Calculated properties

r2SCAN+U fit to orders, mean field predicts that Ac2NiMnO6 (R-3) (transition: Curie) has a mean-field Curie temperature by the fit to orders of 496 K. PBE+U fit to orders, mean field predicts that Cr2VWO8 (C2/m) (transition: Curie) has a mean-field Curie temperature by the fit to orders of 172 K. r2SCAN+U fit to orders, mean field predicts that MnTi3O6 (P1) (transition: Curie) has a mean-field Curie temperature by the fit to orders of 182 K. r2SCAN+U fit to orders, mean field gives IrFeF₆ (No. 148) a mean-field Curie temperature by the fit to orders of 10 K. r2SCAN+U fit to orders gives FeF₃ (No. 155) (transition: Curie) a mean-field Curie temperature by the fit to orders of 577 K, a Curie-Weiss temperature by the fit to orders of -516 K, a magnon bandwidth by the fit to orders of 69 meV and a spin-wave stiffness by the fit to orders of 541 meV Å². As measured, FeF3 (rhombohedral, R-3c) has a Curie-Weiss temperature of -610 K (single crystal). r2SCAN+U fit to orders gives Mn₂NiLiF₇ (No. 2) (transition: Curie) a mean-field Curie temperature by the fit to orders of 68 K, a Curie-Weiss temperature by the fit to orders of -37 K, a magnon bandwidth by the fit to orders of 25 meV and a spin-wave stiffness by the fit to orders of 12 meV Å². r2SCAN+U fit to orders gives Zn2Fe3MoO8 (R-3m) (transition: Curie) a mean-field Curie temperature by the fit to orders of 351 K, a Curie-Weiss temperature by the fit to orders of -253 K, a magnon bandwidth by the fit to orders of 95 meV and a spin-wave stiffness by the fit to orders of 20 meV Å². r2SCAN+U fit to orders, mean field gives V₃Ca₂O₈ (No. 12) a mean-field Curie temperature by the fit to orders of 79 K. r2SCAN+U fit to orders, mean field predicts that CrPdRbF₆ (No. 216) has a mean-field Curie temperature by the fit to orders of 230 K. r2SCAN+rVV10 fit to orders, mean field predicts that Cr₂MgS₄ (No. 227) (transition: Curie) has a mean-field Curie temperature by the fit to orders of 187 K. r2SCAN+U+rVV10 fit to orders, mean field gives rhombohedral CrCl₃ a mean-field Curie temperature by the fit to orders of 63 K. r2SCAN+U fit to orders predicts that TiCsO₂ (No. 82) (transition: Curie) has a mean-field Curie temperature by the fit to orders of 133 K, a Curie-Weiss temperature by the fit to orders of 131 K, a magnon bandwidth by the fit to orders of 135 meV and a spin-wave stiffness by the fit to orders of 162 meV Å². r2SCAN+U fit to orders gives MnFeSiO4 (Cmc21) (transition: Curie) a mean-field Curie temperature by the fit to orders of 89 K and a Curie-Weiss temperature by the fit to orders of -41 K. r2SCAN+U fit to orders gives Cr₂LiO₄ (No. 91) (transition: Curie) a mean-field Curie temperature by the fit to orders of 104 K, a Curie-Weiss temperature by the fit to orders of 83 K, a magnon bandwidth by the fit to orders of 49 meV and a spin-wave stiffness by the fit to orders of 38 meV Å². r2SCAN+U fit to orders, mean field gives VOF (No. 31) a mean-field Curie temperature by the fit to orders of 474 K. r2SCAN+U fit to orders, mean field gives CrPdKF₆ (No. 146) a mean-field Curie temperature by the fit to orders of 225 K. r2SCAN+U fit to orders, mean field predicts that Mn₂CoO₄ (No. 88) (transition: Curie) has a mean-field Curie temperature by the fit to orders of 168 K. r2SCAN+U fit to orders gives Fe₅LiO₈ (No. 216) (transition: Curie) a mean-field Curie temperature by the fit to orders of 593 K, a Curie-Weiss temperature by the fit to orders of -514 K, a magnon bandwidth by the fit to orders of 122 meV and a spin-wave stiffness by the fit to orders of 113 meV Å². r2SCAN+U fit to orders gives Cr₇Fe₃O₁₆ (No. 1) (transition: Curie) a mean-field Curie temperature by the fit to orders of 774 K and a Curie-Weiss temperature by the fit to orders of -380 K. r2SCAN+U fit to orders, mean field predicts that WVMg₂O₆ (No. 1) has a mean-field Curie temperature by the fit to orders of 101 K. r2SCAN+U fit to orders, mean field predicts that MnO₂ (No. 10) (transition: Curie) has a mean-field Curie temperature by the fit to orders of 144 K. r2SCAN+U+rVV10 fit to orders, mean field gives VFe₂O₄ (No. 74) (transition: Curie) a mean-field Curie temperature by the fit to orders of 530 K. r2SCAN+U fit to orders gives VMn₂O₆ (No. 136) (transition: Curie) a mean-field Curie temperature by the fit to orders of 279 K, a Curie-Weiss temperature by the fit to orders of 92 K, a magnon bandwidth by the fit to orders of 289 meV and a spin-wave stiffness by the fit to orders of 66 meV Å². r2SCAN+U fit to orders, mean field gives WTiO₄ (No. 109) a mean-field Curie temperature by the fit to orders of 228 K.